Simulation summary

According to HSE06 ΔSCF on r²SCAN+rVV10 geometries, a Si atom (in H2ISi; bonded to 2 H and I, and to O of the surface) of reacted SiH2I2 (split into H2ISi (on O) and I (on Zn)) on bare amorphous InGaZnO4 substrate (coverage 0.86 per nm²) (remark: its lab check passed, but had no case like this; one small patch, and a learned potential made the glass; other products may be lower) has a core-level Si 2p3/2 binding energy (from the vacuum level of the adsorbate-free surface, calibrated to one measured line) of 107.41 eV.

According to PBEsol ΔSCF on r²SCAN+rVV10 geometries, a Si atom (bonded to 3 H, and to 2 Cu of the surface; one of 2 alike) of intact adsorbed Si3H8 on Cu(111) (clean surface) (coverage 1.14 per nm²) (remark: its lab check passed, but had no case like this; partly dissociated, with a bond stretched by over 18%) has a core-level Si 2p3/2 binding energy (from the Fermi level, calibrated to one measured line) of 99.86 eV.

At the r²SCAN ΔSCF on r²SCAN+rVV10 geometries level, a surface Si atom (bonded to 3 Co and 3 Si, and to N of the adsorbate; 0.1 Å below the adsorbate-free surface's top heavy atom) beside intact adsorbed MeNH2 on bare CoSi2(111) slab whose topmost trilayer is Si–Co–Si (coverage 0.91 per nm²) (remark: its lab check passed, but had no case like this) shows a core-level Si 2p3/2 binding energy (from the Fermi level, calibrated to one measured line) of 99.50 eV, a core-level Si 2p3/2 binding-energy shift (relative to the substrate's own line) of 0.11 eV, an initial-state part of the Si 2p3/2 shift (relative to the substrate's own line) of 0.12 eV and a final-state (screening) part of the Si 2p3/2 shift (relative to the substrate's own line) of -0.01 eV.

According to r²SCAN ΔSCF on r²SCAN+rVV10 geometries, a surface Si atom (bonded to 3 Si, and to Si of the adsorbate; 0.2 Å above the adsorbate-free surface's top heavy atom) beside the adsorbed product of the step Si-H* + SiMe3(NMe2) → Si-SiMe3* + HNMe2 on H-terminated Si(110) (one H per top-layer Si atom) (coverage 0.80 per nm²) (remark: its lab check passed, but had no case like this; the product may have lower forms) has a core-level Si 2p3/2 binding energy (from the vacuum level of the adsorbate-free surface, calibrated to one measured line) of 103.89 eV, a core-level Si 2p3/2 binding-energy shift (relative to the substrate's own line) of 0.00 eV, an initial-state part of the Si 2p3/2 shift (relative to the substrate's own line) of -0.14 eV and a final-state (screening) part of the Si 2p3/2 shift (relative to the substrate's own line) of 0.14 eV.

According to PBEsol ΔSCF on r²SCAN+rVV10 geometries, a Si atom (in H6NSi3; bonded to 2 H and N, and to O of the surface; one of 2 alike) of reacted trisilylamine (split into H6NSi3 (on Mo and O) and 3 × H (on Mo)) on 0.5 ML O(3-fold hollow)/Mo(110)-(2×1) (coverage 0.89 per nm²) (remark: its lab check passed, but had no case like this; other products may be lower) has a core-level Si 2p3/2 binding energy (from the Fermi level, calibrated to one measured line) of 101.53 eV.

According to PBEsol ΔSCF on r²SCAN+rVV10 geometries, a surface Si atom (bonded to 3 N, and to O of the adsorbate; 0.2 Å below the adsorbate-free surface's top heavy atom) beside intact adsorbed acetic acid on β-Si3N4 (0001) surface without adsorbates (coverage 0.67 per nm²) (remark: its lab check passed, but had no case like this; the surface is metastable, as it has a lower form; at best metastable, as a reacted form is lower) has a core-level Si 2p3/2 binding energy (from the vacuum level of the adsorbate-free surface, calibrated to one measured line) of 106.50 eV and a core-level Si 2p3/2 binding-energy shift (relative to the substrate's own line) of -0.22 eV.

According to HSE06 ΔSCF on r²SCAN+rVV10 geometries, a Si atom (bonded to 3 O and C) of gaseous trimethoxy(propyl)silane (Si(nPr)(OMe)3) (isolated molecule) has a core-level Si 2p3/2 binding energy (from the vacuum level, calibrated to one measured line) of 107.17 eV and a core-level Si 2p3/2 binding-energy shift (relative to Si bonded to 4 H in gaseous SiH4) of 0.07 eV.

According to PBEsol ΔSCF on r²SCAN+rVV10 geometries, a Si atom (bonded to H and 3 N) of intact adsorbed SiH(NMe2)3 on Ru(0001)-p(2×2)-O (θ = 1/4, hcp sites) (coverage 0.99 per nm²) (remark: its lab check passed, but had no case like this; at best metastable, as a reacted form is lower) has a core-level Si 2p3/2 binding energy (from the Fermi level, calibrated to one measured line) of 101.30 eV.

According to PBEsol ΔSCF on r²SCAN+rVV10 geometries, a Si atom (bonded to O and 3 C) of intact adsorbed SiMe3(OMe) on clean (010) face of orthorhombic NiSi (Pnma, shortest axis b) (coverage 0.89 per nm²) (remark: its lab check passed, but had no case like this; the thin slab distorts; the surface is metastable, as it has a lower form; the hole is probably overscreened in this small cell) has a core-level Si 2p3/2 binding energy (from the Fermi level, calibrated to one measured line) of 102.03 eV and a core-level Si 2p3/2 binding-energy shift (relative to the substrate's own line) of 2.26 eV.

According to r²SCAN ΔSCF on r²SCAN+rVV10 geometries, a surface Si atom (bonded to 4 O; 1.3 Å below the surface's top heavy atom; one of 10 alike) of α-quartz SiO2(10-10) with 7.6 vicinal silanols per nm² (remark: its lab check passed, but had no case like this) has a core-level Si 2p3/2 binding energy (from the vacuum level, calibrated to one measured line) of 108.78 eV, a core-level Si 2p3/2 binding-energy shift (relative to the substrate's own line) of -0.01 eV, an initial-state part of the Si 2p3/2 shift (relative to the substrate's own line) of -0.21 eV and a final-state (screening) part of the Si 2p3/2 shift (relative to the substrate's own line) of 0.20 eV.

According to PBEsol ΔSCF on r²SCAN+rVV10 geometries, a Si atom (bonded to 3 Cl and Si) of intact adsorbed Si2Cl6 on hydroxylated monoclinic HfO2 (-111) facet with 2.3 terminal OH and 2.3 μ-OH groups per nm² (coverage 0.76 per nm²) (remark: its lab check passed, but had no case like this; partly dissociated, with a bond stretched by over 18%; at best metastable, as a reacted form is lower) has a core-level Si 2p3/2 binding energy (from the vacuum level of the adsorbate-free surface, calibrated to one measured line) of 106.98 eV.

At the r²SCAN ΔSCF on r²SCAN+rVV10 geometries level, a Si atom (in Cl2Si; bonded to 2 Cl, and to O and Al of the surface) of reacted SiCl2 (turned into Cl2HOSi (with OH from the slab, on Al)) on Al2O3 (amorphous, 7.2 surface OH per nm²) (coverage 0.90 per nm²) (remark: its lab check passed, but had no case like this; one small patch, and a learned potential made the glass; the surface is metastable, as it has a lower form; other products may be lower) shows a core-level Si 2p3/2 binding energy (from the vacuum level of the adsorbate-free surface, calibrated to one measured line) of 106.65 eV.

According to HSE06 ΔSCF on r²SCAN+rVV10 geometries, a surface Si atom (bonded to H, Si and Ge, and to C of the adsorbate; level with the adsorbate-free surface's top heavy atom) beside reacted hexafluorobutadiene (inserted into a surface Ge-Si bond) on H/Si0.5Ge0.5(100)-(2×1) with two H per dimer, one on each atom (coverage 0.82 per nm²) (remark: its lab check passed, but had no case like this; one random arrangement of the alloy; other products may be lower) has a core-level Si 2p3/2 binding energy (from the vacuum level of the adsorbate-free surface, calibrated to one measured line) of 104.59 eV and a core-level Si 2p3/2 binding-energy shift (relative to the substrate's own line) of 0.59 eV.

At the r²SCAN ΔSCF on r²SCAN+rVV10 geometries level, a Si atom (bonded to 2 Cl, and to 3 Rh of the surface) of intact adsorbed SiCl2 on bare Rh(111) (coverage 1.01 per nm²) (remark: its lab check passed, but had no case like this; at best metastable, as a reacted form is lower) shows a core-level Si 2p3/2 binding energy (from the Fermi level, calibrated to one measured line) of 100.29 eV.

At the r²SCAN ΔSCF on r²SCAN+rVV10 geometries level, a Si atom (in C3H9Si; bonded to 3 C, and to O of the surface) of the adsorbed product of the step O-H* + SiMe3(NMe2) → O-SiMe3* + HNMe2 on hydroxylated MgO(111) surface with 13.1 bridging OH groups per nm² (coverage 1.09 per nm²) (remark: its lab check passed, but had no case like this; the product may have lower forms) shows a core-level Si 2p3/2 binding energy (from the vacuum level of the adsorbate-free surface, calibrated to one measured line) of 104.18 eV.

According to r²SCAN ΔSCF on r²SCAN+rVV10 geometries, a surface Si atom (bonded to 2 Si and 5 Ti; 2.2 Å below the surface's top heavy atom; one of 16 alike) of pristine (001) facet of C54-type TiSi2 (remark: its lab check passed, but had no case like this; the thin slab distorts; the surface is metastable, as it has a lower form) has a core-level Si 2p3/2 binding energy (from the Fermi level, calibrated to one measured line) of 99.11 eV, a core-level Si 2p3/2 binding-energy shift (relative to the substrate's own line) of 0.14 eV, an initial-state part of the Si 2p3/2 shift (relative to the substrate's own line) of 0.15 eV and a final-state (screening) part of the Si 2p3/2 shift (relative to the substrate's own line) of -0.01 eV.